Calculated properties

Crystal & Space group & Case & Theory & Result \\
\hline
CaYNi$_{2}$As$_{2}$ (calcium yttrium nickel arsenide) & P$\bar{3}$m1 & La atom occupying a Ca lattice site, 1 of 4 replaced & HSE06 & density of electronic states g(E) within roughly 0.4 eV on either side of the Fermi level 0.258 states/eV per atom \\
La2WMoC3 & Cm & B substituting for C (next to 1 Mo and 1 W), 16.7% B & r2SCAN & density of electronic states g(E) within roughly 0.4 eV on either side of the Fermi level 0.512 states/eV per atom \\
W-Pt-Zn compound WPt$_{6}$Zn & P4/mmm & - & vdW-DF2 & density of electronic states g(E) within roughly 0.4 eV on either side of the Fermi level 0.671 states/eV per atom \\
Mg2RhAu & P4/mmm & Zn substituting for Au, 1 in 8 & rVV10+SOC & density of electronic states g(E) within roughly 0.4 eV on either side of the Fermi level 0.334 states/eV per atom \\
Ni$_{6}$In$_{2}$SnSb (nickel indium tin antimonide) & P2 & - & OFR2 & density of electronic states g(E) within roughly 0.4 eV on either side of the Fermi level 0.620 states/eV per atom \\
Al$_{8}$C$_{3}$N$_{4}$ & R$\bar{3}$m & H atom occupying a C lattice site (4-fold site), 1 of 9 replaced & r2SCAN+D3(BJ) & density of electronic states g(E) within roughly 0.4 eV on either side of the Fermi level 0.036 states/eV per atom \\
V$_{3}$Al$_{2}$C (vanadium aluminum carbide) & P4$_{1}$32 & B atom occupying a C lattice site, 1 of 4 replaced & r2SCAN & density of electronic states g(E) within roughly 0.4 eV on either side of the Fermi level 0.485 states/eV per atom \\
CaCu$_{2}$O$_{3}$ (calcium copper oxide) & Pmmn & Zn atom occupying a Ca lattice site, 1 of 8 replaced & r2SCAN & density of electronic states g(E) within roughly 0.4 eV on either side of the Fermi level 0.275 states/eV per atom \\
Cu3Au-type TiIr$_{3}$ & - & Cr atom occupying a Ti lattice site, 1 of 8 replaced & HSE06 & density of electronic states g(E) within roughly 0.4 eV on either side of the Fermi level 0.454 states/eV per atom \\
IrSn2 & Fm-3m & Ge substituting for Sn, 12.5% Ge & rSCAN & density of electronic states g(E) within roughly 0.4 eV on either side of the Fermi level 0.424 states/eV per atom \\
Zr$_{3}$CP & Cmcm & - & r2SCAN & density of electronic states g(E) within roughly 0.4 eV on either side of the Fermi level 0.415 states/eV per atom \\
SiSn & Pmna & Ga atom occupying a Sn lattice site, 1 of 16 replaced & HSE06 & density of electronic states g(E) within roughly 0.4 eV on either side of the Fermi level 0.070 states/eV per atom \\
Sn$_{2}$S$_{3}$Te & Pm & - & MS-PBEl & density of electronic states g(E) within roughly 0.4 eV on either side of the Fermi level 0.165 states/eV per atom \\
Y-Ga-Sn compound Y$_{5}$Ga$_{2}$Sn & Fmmm & neutral vacant Y site (3-fold site), calculated in a cell of 32 atoms & r2SCAN & density of electronic states g(E) within roughly 0.4 eV on either side of the Fermi level 0.786 states/eV per atom \\
Sc-Ti-Cu-Al compound ScTiCu$_{4}$Al$_{2}$ & P4/mmm & neutral vacant Cu site, calculated in a cell of 32 atoms & HSE06 & density of electronic states g(E) within roughly 0.4 eV on either side of the Fermi level 0.262 states/eV per atom \\
Ca$_{2}$CuZn$_{4}$Ge$_{3}$ (calcium copper zinc germanide) & P$\bar{4}$m2 & neutral vacant Ge site (4-fold site), calculated in a cell of 30 atoms & LDA & density of electronic states g(E) within roughly 0.4 eV on either side of the Fermi level 0.337 states/eV per atom \\
Zr-V-Sn compound ZrV$_{6}$Sn$_{4}$ & C2/m & neutral vanadium antisite on the Sn site (10-fold site), calculated in a cell of 33 atoms & HSE03 & density of electronic states g(E) within roughly 0.4 eV on either side of the Fermi level 0.471 states/eV per atom \\
NiAg2Cu5 & Pmmm & neutral Ni vacancy, 32-atom cell & TM & density of electronic states g(E) within roughly 0.4 eV on either side of the Fermi level 0.417 states/eV per atom \\
Ba3SrPt2O9 & P-3m1 & K substituting for Ba (9-fold site), 1 in 6 & PBEsol & density of electronic states g(E) within roughly 0.4 eV on either side of the Fermi level 0.658 states/eV per atom \\
Ba$_{6}$PN$_{2}$ & P$\bar{1}$ & neutral vacant Ba site (next to 2 N and 1 P), calculated in a cell of 36 atoms & HSE12s & density of electronic states g(E) within roughly 0.4 eV on either side of the Fermi level 0.376 states/eV per atom \\
Zr$_{2}$Nb$_{2}$WC$_{5}$ (zirconium niobium tungsten carbide) & Cm & neutral vacant C site (site 2 of 5), calculated in a cell of 30 atoms & LDA & density of electronic states g(E) within roughly 0.4 eV on either side of the Fermi level 0.306 states/eV per atom \\
AuHf & P4/nmm & neutral H interstitial, 32-atom cell & TM & density of electronic states g(E) within roughly 0.4 eV on either side of the Fermi level 0.456 states/eV per atom \\
Pd$_{8}$SeS & P$\bar{4}$ & - & r2SCAN & density of electronic states g(E) within roughly 0.4 eV on either side of the Fermi level 0.567 states/eV per atom; mixing enthalpy with respect to P$\bar{4}$21c Pd$_{4}$Se and P$\bar{4}$21c Pd$_{4}$S 0.652 meV atom⁻¹ \\
Mo-Al compound MoAl$_{5}$ & R$\bar{3}$c & - & optB88-vdW & density of electronic states g(E) within roughly 0.4 eV on either side of the Fermi level 0.255 states/eV per atom \\
Co-Cu-Pd compound Co$_{12}$Cu$_{3}$Pd & P$\bar{6}$m2 & - & r2SCAN & density of electronic states g(E) within roughly 0.4 eV on either side of the Fermi level 0.782 states/eV per atom; spin polarization near the Fermi level -66.77 %; maximum spin magnetic moment on a single atom 1.892 Bohr magnetons; mixing enthalpy with respect to P$\bar{6}$m2 Co$_{3}$Cu and P$\bar{6}$m2 Co$_{3}$Pd -13.52 meV atom⁻¹ \\
Ta3NbW2Ru2 & Pmm2 & neutral Ru vacancy, 32-atom cell & r2SCAN+SOC & density of electronic states g(E) within roughly 0.4 eV on either side of the Fermi level 0.476 states/eV per atom \\
ScCo2 & Fd-3m & neutral Sc vacancy, 24-atom cell & BEEF-vdW & density of electronic states g(E) within roughly 0.4 eV on either side of the Fermi level 1.165 states/eV per atom; spin polarization near the Fermi level -55.63 %; cell spin magnetic moment 16.58 Bohr magnetons; maximum spin magnetic moment on a single atom 1.439 Bohr magnetons \\
Mg5AuZn2 & Fmmm & - & PBEsol & density of electronic states g(E) within roughly 0.4 eV on either side of the Fermi level 0.318 states/eV per atom \\
Au-Ag-Sn compound Au$_{6}$AgSn$_{5}$ & Pm & neutral vacant Sn site (site 1 of 5), calculated in a cell of 24 atoms & PBEsol & density of electronic states g(E) within roughly 0.4 eV on either side of the Fermi level 0.376 states/eV per atom \\
Ba-Mg-Au-Ga compound BaMgAu$_{2}$Ga & I$\bar{4}$m2 & Ag atom occupying an Au lattice site, 1 of 10 replaced & rMS-RPBEl & density of electronic states g(E) within roughly 0.4 eV on either side of the Fermi level 0.522 states/eV per atom \\
Mg2GdNi9 & R-3m & neutral Mg vacancy, 36-atom cell & PBEsol & density of electronic states g(E) within roughly 0.4 eV on either side of the Fermi level 1.154 states/eV per atom; spin polarization near the Fermi level 14.85 %; cell spin magnetic moment 16.57 Bohr magnetons; maximum spin magnetic moment on a single atom 6.966 Bohr magnetons \\
AlB$_{2}$ (aluminum boride) & P$\bar{3}$m1 & Re atom occupying an Al lattice site, 1 of 18 replaced & PBEsol & density of electronic states g(E) within roughly 0.4 eV on either side of the Fermi level 0.136 states/eV per atom \\